Computed values

LAK on r2SCAN geometries gives an O atom (bonded to 2 In and 2 Ga at 1.87 to 2.55 Å) in amorphous InGaZnO4 of low density (5.53 g/cm³) (defect-free, quenched sample 1) (remark: such values missed their lab check; a learned potential made the glass; the sign means little, as η is near 1) a quadrupole coupling C_Q of ¹⁷O of -2.04 MHz.